{"compound": "fluorite-type CoSi2", "space_group": "Fm-3m", "method": "PBEsol", "lattice constant a [Å]": 5.311, "density [g/cm³]": 5.103, "mean distance to the nearest neighbour [Å]": 2.300, "shortest distance from Si to its first shell of neighbours [Å]": 2.300, "longest distance from Si to its first shell of neighbours [Å]": 2.300, "measured": "a = 5.365 Å (300 K), density 4.9 g/cm³ (300 K)"}
{"compound": "rhombohedral RbLaS2", "space_group": "R-3m, rhombohedral", "method": "r²SCAN", "lowest optical phonon at the zone centre (negative if imaginary) [cm⁻¹]": 68.85, "mean electronic relative permittivity": 4.303, "long-wavelength refractive index (mean over directions)": 2.074, "birefringence (extraordinary less ordinary index)": -0.235}
{"compound": "Mg2ZnHgSTe3", "space_group": "Pmm2", "method": "PBEsol", "volume [Å³ per atom]": 29.3}
{"compound": "rhombohedral SnSi13", "space_group": "R3, rhombohedral", "system": "at the lattice parameters of GeSi13", "method": "GFN1-xTB (tight binding)", "shear modulus (Hill average) [GPa]": 44.48, "Young's modulus (Hill average) [GPa]": 115.1, "elastic constant C11 [GPa]": 159.2, "elastic constant C12 [GPa]": 63.83, "elastic constant C13 [GPa]": 56.27}
{"compound": "MnP-type NiGe", "system": "P = 3 GPa", "method": "PBE", "longest distance from Ni to its first shell of neighbours [Å]": 2.792, "change in volume [%]": -2.113}
{"compound": "RuPdPtNi", "space_group": "Pmmm", "method": "SevenNet-0 (machine-learned potential)", "formation energy [eV per atom]": 0.13}
{"compound": "ordered MoS1.5Se0.5", "system": "2D form, +1% in-plane biaxial strain", "method": "PBEsol", "energy relative to the unstrained cell [meV/atom]": 2.686, "mean in-plane stress, positive in tension [N/m]": 1.597}
{"compound": "rhombohedral Sc4IrPtGa2", "space_group": "R-3m, rhombohedral", "system": "-1.6% (0001) biaxial strain", "method": "PBEsol", "lattice constant a [Å]": 4.547, "lattice constant c [Å]": 22.95, "density [g/cm³]": 8.564, "mean distance to the nearest neighbour [Å]": 2.791, "shortest distance from Sc to its first shell of neighbours [Å]": 2.785, "longest distance from Sc to its first shell of neighbours [Å]": 2.896}
{"compound": "tetragonal Mg4YNbO8", "space_group": "I-4, tetragonal", "method": "PBE", "density [g/cm³]": 3.325, "mean distance to the nearest neighbour [Å]": 1.914, "lattice constant a [Å]": 7.475, "lattice constant c [Å]": 7.275, "mean distance from the Y site to its 4 nearest neighbours [Å]": 2.112}
{"compound": "monoclinic ordered InBr0.5I0.5", "space_group": "Cm, monoclinic", "system": "-2% (001) biaxial strain", "method": "LDA", "longest distance from Br to its first shell of neighbours [Å]": 3.265, "strain normal to the (001) plane [%]": 2.200}
{"compound": "Sr3AlNbO7", "space_group": "I4mm", "system": "-0.5% biaxial strain in the (001) plane", "method": "PBEsol", "energy relative to the unstrained cell [meV/atom]": 0.609, "mean in-plane stress, positive in tension [GPa]": -1.398}
{"compound": "cubic CaCdNi4O8", "space_group": "F-43m, cubic", "method": "PET-OMat-S (machine-learned potential)", "volume [Å³ per atom]": 11.7}
{"compound": "HfNbTi2Si4", "space_group": "Pmmm", "system": "at 2 GPa", "method": "r²SCAN", "longest distance from Nb to its first shell of neighbours [Å]": 2.985, "change in volume [%]": -1.509}
{"compound": "TlCu2TaS4", "space_group": "Ama2", "system": "+2.4% biaxial strain in the (001) plane", "method": "PBEsol", "remark": "doubtful", "hole mass (harmonic mean over directions) [m_e]": 1.180}
{"compound": "trigonal Ca3SiS", "space_group": "P3m1, trigonal", "system": "P = 2 GPa", "method": "PBE+SOC", "volume [Å³ per atom]": 26.6}
{"compound": "monoclinic Au3Ag2In2Sb3", "space_group": "Pm, monoclinic", "method": "r²SCAN", "formation energy [eV per atom]": 0.02}